Calculated properties

Within HSE06 on r2SCAN geometries, an O atom (neighbours Ga at 1.86 Å (which has 4 O), Ga at 1.88 Å (3 O), In at 2.15 Å (5 O); 2.36 Å from the defect) at an O vacancy (charge +1; the missing O was bonded to 2 In and 1 Ga; nearest metals Ga at 1.7 Å, In at 2.3 Å, In at 2.3 Å, Ga at 3.3 Å and Zn at 3.3 Å) in low-density amorphous structure of InGaZnO4 at 4.75 grams per cubic centimetre (remark: not checked against measurements; a learned potential made the glass; this form is never the stable one in HSE06) is found to have a contact hyperfine parameter for O-17 of -134 MHz, a smallest-magnitude principal value of the ¹⁷O hyperfine tensor of -126 MHz, a ¹⁷O HFC tensor principal value of intermediate magnitude of -128 MHz and an oxygen-17 principal hyperfine parameter A of largest magnitude of -149 MHz.